Calculated properties

At the r2SCAN+U+rVV10 level, CsMnI₃ [#194] shows a dE_g/dP of -130 meV/GPa, a calculated V(dE_g/dV) of 2.04 eV, a calculated direct-gap volume deformation potential aV of 1.85 eV, a relative change in magnetic moment per unit volumetric strain, (dM/M)/(dV/V) of 0.06 and a bulk modulus −V(∂P/∂V) of 15.6 GPa.
According to r2SCAN+rVV10, SmYS₂Br₂ [#25] has a m*_DOS,h of 1.6 m0, a valence-band effective DOS at 300 K of 5.2e+19 cm⁻³ and an energy separation ΔE to the next valence band of 0.07 eV.
At the DFT (r2SCAN) level, Yb₃Co₂H₁₂ [#164] shows a real part of the dielectric function at 633 nm of 3.4 and an imaginary part of the relative permittivity at 633 nm of 1.0.
According to r2SCAN+U, ZnTiMo(PO4)3 [R3c] has an elastic tensor component C11 of 217 GPa, an elastic tensor component C12 of 124 GPa, an elastic tensor component C13 of 97.9 GPa, an elastic tensor component C33 of 174 GPa, an elastic tensor component C44 of 37.5 GPa and an elastic tensor component C14 of -0.5 GPa.
At the DFT (r2SCAN) level, Sc₃Co₄P₄ [#71] shows an atomic volume of 13.1 Å³ per atom.
According to r2SCAN+U, MnFeTi₂O₆ [#1] has a NN Ti–O separation of 1.86 angstrom, a NN Fe–O separation of 2.02 angstrom and a NN Mn–O separation of 2.09 angstrom.
According to r2SCAN+rVV10, CaAu₄Bi₄ [#87] has a calculated Eg (with SOC) of 0.00 eV.
At the DFT (r2SCAN) level, Sc₅Ga₄ [#12] shows a width of the hyperbolic region of 0.00 eV and a mean imaginary part of the interband dielectric function from 800 to 2500 nm of 39.